DFT-HSE06 gives the (010) surface of BaVSn2F8 [P-1] (16.5 Å film) an ionization potential (IP) of 4.22 eV.
DFT-PBEsol predicts that a substitutional Ag impurity at the Fe site in L12-ordered Fe3Pt (1/24 substitution) has a unit-cell parameter a of 3.689 angstrom, an average of the 12 shortest interatomic distances from the doping site of 2.667 angstrom and a per-atom volume change ΔV/V0 of 1.314 %.
DFT-PBEsol predicts that the monoclinic Ba3Pt7Ga2 (100) surface [C2/m, monoclinic] (9.2 Å thick) has a calculated E_gap of 0.00 eV.
DFT-r2SCAN predicts that a substitutional Co impurity at the Pd site (site 3 of 4) in trigonal Pt4Pd7Ni [P-3m1, trigonal] (14.3% Co-doped) has an average DOS within approximately ±0.4 eV of the Fermi level of 1.306 states/eV per atom, a spin polarization near EF of -30.40 %, a net spin magnetisation per cell of 5.824 μB and a largest local magnetic moment (spin contribution) of 2.120 μB.